Computed values

When K2TbPuTe4 (space group P2/m, monoclinic) is calculated with r2SCAN+rVV10, the conduction-band density-of-states effective mass is 14 mₑ, the N_C (300 K) is 1.3e+21 cm^-3, the separation between the lowest conduction band and the next one of the same spin is 0.00 eV, the valence-band hole effective mass is 0.67 mₑ, the hole DOS mass m_dh is 0.80 mₑ and the valence-band effective DOS at 300 K is 1.8e+19 cm^-3.